DFT results

## BaMgO$_2$ (space group P3$_1$21)
PET-OMat-S (machine-learned potential) results
energy relative to the P4/nmm structure: 7.99 meV/atom

## iridium monoboride (IrB) (space group P$\bar{6}$m2)
RPA@r²SCAN results
remark: doubtful: it includes the strain energy of another functional's geometry
energy relative to the P4/nmm structure: 22.06 meV/atom

## CsRbTe (space group F$\bar{4}$3m)
DFT (r2SCAN) results
energy relative to the P4/nmm structure: 8.51 meV/atom

## InBi (space group F-43m)
DFT (r2SCAN) results
remark: doubtful
energy relative to the P4/nmm structure: -55.98 meV/atom

## WAl (space group I41/amd)
PET-OMAD-S (machine-learned potential) results
energy relative to the P4/nmm structure: 103.8 meV/atom

## HfTaSi (space group Ima2)
hybrid DFT (HSE06) results
remark: doubtful: it includes the strain energy of another functional's geometry
energy relative to the P4/nmm structure: 18.17 meV/atom

## LaSF (space group P63/mmc)
AM05 results
energy relative to the P4/nmm structure: 39.70 meV/atom

## BaZrN2 (space group I-42d)
r²SCAN+rVV10 results
remark: doubtful: it includes the strain energy of another functional's geometry
energy relative to the P4/nmm structure: 92.22 meV/atom